Computed values

We ran DFT-r2SCAN on N on O's site in amorphous Ga-Zn oxide (Ga:Zn = 1:1) (at an O site originally bonded to Ga at 1.83 Å, Ga at 1.84 Å, Zn at 1.98 Å) (remark: a learned potential made the glass; not checked against measurements, and a related check on crystals missed; a single hole may be bound too weakly; one site in one model; the holes would rather be in the valence band) and found that its transition level below conduction band (+1/0) is 2.38 eV and its transition level above valence band (+1/0) is -0.53 eV.

When initially clean amorphous InGaZnO4 with 6.0 O atoms per nm² each replaced by 2 Cl (1.16 nm² cell) is calculated with HSE06//r2SCAN+rVV10 (remark: a rebuilt layer, which a real surface needn't reach; one patch of a glass that a learned potential made), the highest occupied level of the slab's upper half (relative to vacuum) is -8.81 eV and the lowest unoccupied level of the slab's upper half (relative to vacuum) is -4.55 eV.

When Li at the Ga position in monoclinic Ga2O3 (in its lowest form at each charge) is calculated with DFT-HSE06 (remark: not checked against measurements), the change in formation energy at a hydrostatic volume change of -1.5% (charge -2, Fermi level at the valence band top) is 56 meV, the change in formation energy at a hydrostatic volume change of +1.5% (charge -2, Fermi level at the valence band top) is -68 meV, the change in formation energy at -2% biaxial strain in the (001) plane (charge -2, Fermi level at the valence band top) is 55 meV, the change in formation energy at +2% biaxial strain in the (001) plane (charge -2, Fermi level at the valence band top) is -346 meV, the change in formation energy at -1% strain under uniaxial stress along [100] (charge -2, Fermi level at the valence band top) is 4 meV and the change in formation energy at +1% strain under uniaxial stress along [100] (charge -2, Fermi level at the valence band top) is -14 meV.

When HCOOH* dissociation to COOH* + H* on O/Mo(110) with 10.7 O atoms/nm² (1.12 nm² cell) is calculated with RPBE//rev-vdW-DF2 (remark: the layer has a lower arrangement that the search missed; the barrier may be far too high, as the path may not begin at the reactant's lowest pose; counts from the reactant's rearranged layer; the top may be too high, as its layer is in a higher form than the reactant's; any barrier to entering the layer is left out), the energy of the transition state relative to the gas-phase reactant is 0.64 eV.

When cyclo[CH2CH2CH2CHCH] adsorbed on Rh(211) is calculated with RPBE//rev-vdW-DF2 (remark: the same calculation in rev-vdW-DF2 missed its lab check), the adsorption energy (negative if bound) is -0.70 eV and the formation energy (against CH4(g) and H2(g)) is 4.67 eV.

We ran harmonic transition-state theory on optB88-vdW//rev-vdW-DF2 on the reaction CH2NH* → CHNH* + H* on Si-terminated MnP-type RhSi(011) (axes b < a < c) (remark: the same calculation in rev-vdW-DF2 missed its lab check on barriers) and found that its log10 of the forward rate constant in s⁻¹ (200 °C) is 6.4, its log10 of the forward rate constant in s⁻¹ (300 °C) is 7.6, its log10 of the forward rate constant in s⁻¹ (400 °C) is 8.4, its log10 of the backward rate constant in s⁻¹ (300 °C, per site at unit coverages) is 7.1 and its log10 of the reaction probability per collision from the gas (300 °C) is 0.0.

We ran ωB97M-V/SMD//B3LYP-D4 on the second transition state in the aqueous cleavage of the Si-O bond of SiF2-O in the ring SiF2O(SiH2O)2 (a cluster model of strained SiO2) by acid hydrolysis with H3O⁺ (3 further explicit waters, etchant at 1 mol/L, associative path; at this point: 2 H transfers) and found that its Si-O Wiberg bond order (bond to the leaving group) is 0.42, its intrinsic atomic orbital charge on the central Si is 2.00 e and its intrinsic atomic orbital charge on the leaving O is -0.85 e.

When Zn substituting for one Al atom at a depth of 2.3 Å in Al-terminated θ-CuAl2(001) is calculated with rev-vdW-DF2 (remark: run without spin, though it may be magnetic), the height of Zn above the clean surface's top atoms is -2.35 Å, the displacement of Zn from the lattice site is 0.07 Å, the distance from Zn to the nearest Cu is 2.57 Å, the distance from Zn to the nearest Al is 2.64 Å, the Bader charge of Zn is -0.21 e and the largest displacement of a host atom is 0.12 Å.

We ran DFT-r2SCAN on B-substituted wurtzite GaN (4.17% cation-site substitution) ((0001) film at -3% biaxial strain, one quasi-random Ga46B2N48 cell) (remark: not checked against measurements) and found that its static permittivity perpendicular to c (at fixed strain) is 8.96 and its static permittivity along c (at fixed strain) is 10.47.

When Pca2₁ ZrO2 with 3.12% Sr on cation sites, compensated by vacancies on 1.56% of O sites ((111) film at -1% biaxial strain, one quasi-random Zr31SrO63 cell, uniform polarization reversal through the tetragonal structure) is calculated with DFT (LDA) (remark: the same calculation in r2SCAN+rVV10 missed its lab check; real films switch at far lower fields), the intrinsic coercive field from the path's steepest slope (forward) is 7.9 MV/cm and the intrinsic coercive field from the path's steepest slope (backward) is 7.1 MV/cm.

When the decomposition of surface-bound CH2NH to surface-bound CH2 and NH on silicon-terminated tetragonal MoSi2(112) is calculated with harmonic transition-state theory on RPBE//rev-vdW-DF2 (remark: the surface itself rearranges), the log10 of the forward rate constant in s⁻¹ (200 °C) is -1.0, the log10 of the forward rate constant in s⁻¹ (300 °C) is 1.5, the log10 of the forward rate constant in s⁻¹ (400 °C) is 3.3, the log10 of the backward rate constant in s⁻¹ (300 °C, per site at unit coverages) is -2.9 and the log10 of the reaction probability per collision from the gas (300 °C) is -6.8.

We ran binary-encounter-Bethe (BEB) theory on Hartree-Fock orbitals with an ωB97M-V threshold on gaseous C2F (name: fluoroethynyl radical) (remark: not checked against measurements) and found that its total electron-impact ionization cross section at 100 eV is 4.19 Å², its total electron-impact ionization cross section at 200 eV is 3.56 Å², its total electron-impact ionization cross section at 500 eV is 2.22 Å² and its total electron-impact ionization cross section at 1000 eV is 1.38 Å².

When (Nb, N)-codoped Pbcn Hf0.5Zr0.5O2 with 12.5% of the cations replaced by Nb and 6.25% of the anions by N (stress-free, one quasi-random Hf14Zr14Nb4O60N4 cell) is calculated with HSE06 on r2SCAN+rVV10 geometries (remark: not checked against measurements), the energy relative to the polar Pca21 phase is 4.6 meV per formula unit.

When H2 adsorbed on amorphous SiO2 with 4.1 OH per nm², carrying the product of O-H* + RuCp2 → O-Ru(C5H5)* + CpH (1.45 nm² cell) is calculated with optB88-vdW//r2SCAN+rVV10 (remark: not checked against measurements; one patch of a glass that a learned potential made; the precursor's own reaction is doubtful; the slab has a lower form), the molecular adsorption energy (negative if bound) is -0.32 eV.

When solid Zn(hmds)2 (molecular crystal, space group P21/c, 4 formula units per primitive cell) is calculated with PBE0-D4//rev-vdW-DF2 (remark: the same calculation in rev-vdW-DF2 missed its lab check on differences between like compounds; melting and decomposition are ignored; this method overstates metal-organics' vapor pressures, on average over tenfold; a very soft mode may overstate the entropy and pressure), the log10 of the vapor pressure in Pa (25 °C) is 1.5, the log10 of the vapor pressure in Pa (75 °C) is 3.9, the log10 of the vapor pressure in Pa (125 °C) is 5.8 and the sublimation temperature at a vapor pressure of 1 Torr is 310 K.

When an In atom (neighbours O at 2.13, 2.16, 2.16 and 2.25 Å; nearest metal In at 3.29 Å; 2.28 Å from the defect) with the most spin in its sphere at an O vacancy (charge +1; the missing O was bonded to 2 In and 1 Ga; nearest metals In at 2.3 Å, In at 2.4 Å, Ga at 2.9 Å, In at 3.0 Å and Zn at 3.4 Å) in amorphous phase of In-Ga-Zn-O with 2:3:1 cation stoichiometry is calculated with LAK on r2SCAN geometries (remark: not checked against measurements; a learned potential made the glass; it may ionize in a larger cell; the isotropic part lacks core polarization; this form is never the stable one in HSE06), the isotropic ¹¹⁵In hyperfine coupling is 6049 MHz, the principal ¹¹⁵In hyperfine value (smallest in size) is 5981 MHz, the principal ¹¹⁵In hyperfine value (middle in size) is 5993 MHz and the principal ¹¹⁵In hyperfine value (largest in size) is 6172 MHz.